Simulation summary

crystal, space group, case, functional, result
manganese phosphorus triselenide(10-11), "R-3, no. 148", "outermost layer Se, subsurface Mn, Se, Se and P, from the bulk band edges", HSE06, E_vac − E_VBM 5.73 eV
Mg3Se2S(13-3), "Cc, no. 9", "outermost layer Mg3Se2S, subsurface Mg3Se2S, from the bulk band edges", HSE06, electron affinity χ 3.00 eV